Calculated properties

formula & symmetry & system & method & remark & result & measured \\
\hline
Sr$_{2}$IrZn$_{7}$ & P$\bar{4}$m2 & neutral Zn vacancy defect (VZn) (site 3 of 5), 30-atom simulation cell & r2SCAN meta-GGA & - & mean outward relaxation of the nearest neighbours around the defect -0.046 Å; maximum host-atom displacement 0.264 Å & - \\
Al$_{3}$BP$_{3}$As & Pmm2 & - & DFT-LDA & doubtful: it includes the strain energy of another functional's geometry & E$_{form}$ -0.33 eV per atom & - \\
Hf$_{3}$NbV$_{8}$ & Cm & neutral vanadium vacancy defect (Va$_\text{V}$) (site 2 of 4), 36-atom cell, chemical potentials of the pure elements & r2SCAN+rVV10+SOC & doubtful: it includes the strain energy of another functional's geometry & E$_{form}$ 2.08 eV & - \\
(010)-oriented Sc$_{5}$ZrN$_{6}$ surface & C2/m & thickness t = 14.3 Å & DFT (PBEsol) & - & calculated E$_{gap}$ 0.00 eV & - \\
(001)-oriented Sc$_{2}$As surface & P4/nmm & thickness t = 22.3 Å & r2SCAN+D3(BJ)-ATM & - & DOS near E$_{F}$ (about ±0.2 eV) 0.843 states/eV per atom & - \\
Hf2FeIr & P4/mmm & neutral Fe-on-Ir antisite, 32-atom cell & MS-PBEl & doubtful & net spin magnetization integrated over the cell 6.997 μB & - \\
okayamalite (Ca$_{2}$B$_{2}$SiO$_{7}$) & - & (100)-oriented surface, thickness t = 3.5 Å & r2SCAN meta-GGA & - & E$_{surf}$ 1.05 J/m^2 & - \\
Li$_{4}$HF$_{3}$ & Pm$\bar{3}$m & O on the F site (OF), 1 out of 12 & SevenNet-0+D3(BJ) (machine-learned potential) & - & substitutional energy 2.34 eV & - \\
Al8P5Sb3 & Amm2 & S substituting for P (site 1 of 4), 1 in 20 & r2SCAN meta-GGA & doubtful & substitutional energy 0.42 eV & - \\
(10$\bar{1}$0)-oriented Li$_{3}$YAs$_{2}$ surface & P$\bar{3}$m1 & thickness t = 10.9 Å & vdW-DF3-opt2 & - & ionization energy 4.09 eV & - \\
YZr2Zn9 & C2/m & Na substituting for Zr, 1 in 6 & r2SCAN meta-GGA & - & lattice parameter a 9.088 Å; b-axis length 5.243 Å; cell length c 8.876 Å; doped-site bond distance d$_{avg}$, averaged over the 16 nearest neighbours 3.138 Å; ΔV/V (per-atom volumes) 0.321 % & - \\
YNiZn$_{11}$ & P$\bar{1}$ & neutral Zn vacancy defect (VZn) (next to 10 Zn), 26-atom cell, chemical potentials of the pure elements & SevenNet-l3i5 (machine-learned potential) & - & E$_{form}$ 0.40 eV & - \\
(110)-oriented Cu$_{2}$SiO$_{3}$ surface & Cmc2$_{1}$ & thickness t = 4.7 Å & r2SCAN meta-GGA & - & E$_{vac}$ − E$_{CBM}$ 4.68 eV & - \\
(100)-oriented K$_{2}$HOBr surface & P2$_{1}$/m & thickness t = 19.0 Å & r2SCAN meta-GGA & - & E$_{vac}$ − E$_{CBM}$ 0.66 eV & - \\
(110)-oriented cubic double perovskite Ba$_{2}$YNbO$_{6}$ surface & - & thickness t = 11.9 Å & AM05 & doubtful: it includes the strain energy of another functional's geometry & E$_{surf}$ 1.26 J/m^2 & - \\
RhCu$_{4}$ & I4/m & neutral O in an interstitial position (O$_\text{i}$), supercell size: 30 atoms, chemical potential limit: Rh-rich & r2SCAN meta-GGA & - & E$_{form}$ 0.40 eV & - \\
HfTiSnS6 & R3 & - & PET-OMat-S+D3(BJ) (machine-learned potential) & - & atomic volume 20.9 Å³/atom & - \\
Ta$_{2}$O$_{5}$ & Pmmn & Si on the O site (SiO) (site 1 of 3), 2.5% Si-doped & HSE06 hybrid DFT & - & calculated largest eigenvalue gap in the neighborhood of the Fermi level 1.763 eV; calculated E$_{LUMO}$ − E$_{HOMO}$ 0.947 eV & undoped Ta2O5 (phase not stated): band gap 4.2 eV (300 K) \\
(001)-oriented CrPdAs surface & Pnma & thickness t = 7.5 Å & DFT (PBEsol) & - & E$_{surf}$ 1.38 J/m^2 & - \\
(11$\bar{2}$0)-oriented ordered LiBaP$_{0.5}$Sb$_{0.5}$ surface & P$\bar{6}$m2 & thickness t = 7.0 Å & r2SCAN+D4 & - & ionization energy 2.98 eV & - \\
(110)-oriented FePt$_{4}$Pd$_{4}$ surface & I4/mmm & thickness t = 17.4 Å & optPBE-vdW & - & vacuum work function 5.35 eV & - \\
hexagonal Ga$_{2}$S$_{3}$ & - & Sb on the Ga site (SbGa) (site 1 of 2), 1 out of 12 & MACE-MPA-0 (machine-learned potential) & - & substitutional energy 1.85 eV & - \\
(110)-oriented Mg$_{2}$ZnO$_{3}$ surface & Cmc2$_{1}$ & thickness t = 9.8 Å & r2SCAN meta-GGA & - & E$_{surf}$ 1.37 J/m^2 & - \\
Ca$_{4}$MgAg & P4/mmm & - & rMS-RPBEl & - & DOS near E$_{F}$ (about ±0.4 eV) 0.851 states/eV per atom & - \\